PtPd2NiGe4 (Pm, no. 6), biaxially strained by -3% in the (001) plane / r2SCAN meta-GGA / DOS within ~0.2 eV of EF: 0.330 states/eV per atom / strain energy: 19.68 meV per atom / half-trace of the in-plane stress tensor (compression negative): -6.904 GPa
Ir7Pt (Cmmm, no. 65), (010) biaxial strain, ε∥ = +2.4%, ε⊥ = 0 / rSCAN / DOS within ~0.2 eV of EF: 1.086 states/eV per atom
Bi2O2Te (I4/mmm, no. 139) / DFT (PBEsol) / DOS within ~0.2 eV of EF: 0.044 states/eV per atom / Hill-averaged shear modulus GH: 38.60 GPa / polycrystalline Young's modulus (Hill): 99.90 GPa / elastic tensor component C11: 146.7 GPa / elastic tensor component C12: 75.16 GPa / elastic tensor component C13: 49.78 GPa
PtF2 (P4_2/mnm, no. 136) / r2SCAN meta-GGA / DOS within ~0.2 eV of EF: 0.754 states/eV per atom
TiTaNbSi6 (P2) / r2SCAN meta-GGA / DOS within ~0.2 eV of EF: 0.239 states/eV per atom
CoPtNiSi6 (P3m1, no. 156) / DFT (PBEsol) / DOS within ~0.2 eV of EF: 0.189 states/eV per atom
4H-Au (P6_3/mmc, no. 194), relaxed from P63/mmc / PBE+D3(BJ)+SOC / DOS within ~0.2 eV of EF: 0.305 states/eV per atom / mean Fermi velocity ⟨vF⟩: 12.32 10⁵ m/s
PdAg3Au2Sn2 (Pm, no. 6), biaxially strained by +1% in the (010) plane / DFT-LDA / DOS within ~0.2 eV of EF: 0.299 states/eV per atom